DFT results

When an O atom (bonded to 1 In and 3 Zn; to 3 Zn without the defect; 3.25 Å from the defect) at interstitial H (charge -1; as a hydroxyl; nearest metals Zn at 2.4 Å, Ga at 2.6 Å, In at 2.6 Å, In at 2.7 Å and Ga at 2.9 Å) in amorphous InGaZnO4 of low density (5.24 g/cm³) is calculated with r²SCAN (remark: not checked against measurements; a learned potential made the glass; metals trap two of the electrons, and in HSE06 such forms are almost never as stable as charge +1; without the cell's charged background, about 0.2 eV higher per unit of positive charge; with the core hole its sign may differ), the initial-state chemical shift of the O 1s binding energy from its mean in the defect-free film is -0.21 eV and the O 1s binding energy shift in the initial-state approximation, relative to the same atom without the defect is 0.21 eV.